DFT results

* Na2MgO2 (Immm), (101)-oriented surface: r2SCAN ionization energy 2.9 eV
* CdSiAsP (I212121), (102) surface: r2SCAN+rVV10 ionization energy 5.5 eV
* Na2Li2Sr2CaSi2N6 (Cm), (010) surface: r2SCAN ionization energy 2.2 eV
* NaBiS2 (Fdd2), (010)-oriented surface: r2SCAN ionization energy 5.3 eV